compound & case & method & longitudinal sound speed along c at open circuit [km/s] \\
\hline
wurtzite AlN co-doped with 25% Mg and 25% Hf on the cation sublattice, with the dopants restricted to every other basal plane & stress-free, Al24Mg12Hf12N48 cell & hybrid DFT (HSE06) & 6.60 \\